ωB97M-V/SMD//B3LYP-D4 run on Ga-P bond breaking by H3PO4(aq) in GaP modeled as a GaCl2(H2O)-PH2 cluster, 3 further explicit waters, etchant at 1 mol/L, a path on which the metal first binds the new group (remark: this method missed its lab check; in ωB97M-V/SMD it lies below a neighboring minimum, so is no barrier from that side; includes the metal's uptake of water; the metal may hold too few waters) finished: TS3 free energy vs. free reactants (Ga-P bond rupture, 25 °C) = -6.6 kJ mol⁻¹